DFT results

Ge2LaMnPd in I-4m2, at 10 GPa by r2SCAN meta-GGA => cell volume per atom 18.0 Å^3/atom
Ga5InN6 in P3m1 by r2SCAN meta-GGA (remark: without LO-TO splitting) => highest phonon wavenumber at q = 0 (without LO–TO splitting) 736 1/cm
CGe13 in I-4m2, -1% biaxial strain in the (001) plane by HISS => E_strained − E_unstrained 2.263 meV per atom, average in-plane stress (σ_xx + σ_yy)/2 (tensile > 0) -1.788 GPa
Ga3In2P4Sb in Cm by PET-OMAD-S (machine-learned potential) => cell volume per atom 23.7 Å^3/atom
CuIrRhW in I-4m2 by r2SCAN meta-GGA => calculated electronic band gap 0.00 eV
Ag3Ga in Pm-3m by DFT (PBEsol) => C44 45.93 GPa, Hill-averaged Poisson ratio 0.388, longitudinal sound velocity v_l (polycrystalline) 3.834 km/s, transverse wave speed c_T in a polycrystalline solid 1.643 km/s, Debye characteristic temperature from elastic data 217.6 K
SrGeN2 in I-42d by DD-r2SCANH => calculated electronic band gap 4.54 eV
C2ScTa in R-3m by DFT (PBEsol) => E_f -0.77 eV per atom
AuCuRb2Te2 in C2/m by rev-vdW-DF2 => lowest zone-center optical phonon frequency (negative if imaginary) 14.89 1/cm
Ni2AuGa in P4/mmm, +2.4% biaxial strain in the (001) plane by r2SCAN-L => cell volume per atom 13.4 Å^3/atom
ClInS2Sr in C2/m by GW (G₀W₀@r2SCAN) => calculated min. direct gap 3.408 eV
Ag2InS4Sc in I-4 by DFT (PBEsol) => hole effective mass m_h* harmonically averaged over directions 1.985 m₀, VRH shear modulus G 11.50 GPa, Young's modulus (Voigt–Reuss–Hill average) 32.54 GPa, ω_max(Γ) of the simulation cell 347.9 1/cm, mixing energy relative to AgInS2 and AgScS2 in the I-42d structure 7.521 meV per atom, Hill-averaged Poisson ratio 0.415
Ag2CuPt3 in P-3m1, +2% uniaxial strain along [11-20] by r2SCAN meta-GGA => lowest zone-center optical phonon frequency (negative if imaginary) 32.18 1/cm
C2GeSi in P-4m2 by B1WC (remark: doubtful: it includes the strain energy of another functional's geometry) => mixing energy relative to SiC and GeC in the F-43m structure 6.260 meV per atom
Al3As2InSb2 in R3m, +1.5% biaxial strain in the (0001) plane by HSE06 hybrid DFT => calculated min. direct gap 1.041 eV, E_strained − E_unstrained 4.935 meV per atom, average in-plane stress (σ_xx + σ_yy)/2 (tensile > 0) 1.878 GPa
Br2La in R3m by HSE06+D3(BJ) => lowest zone-center optical phonon frequency (negative if imaginary) 34.73 1/cm